| Crystal | Method | Distance to the nearest Mo atom (at its lowest site) [Å] | Height above the clean surface's outermost atom (at its lowest site) [Å] | Bader charge (at its lowest site) [e] | Magnitude of its Hirshfeld spin moment (at its lowest site) [μB] |
|---|---|---|---|---|---|
| a single Mo adatom on Mo(110) | r2SCAN+rVV10 | 2.39 | 1.81 | -0.11 | 0.00 |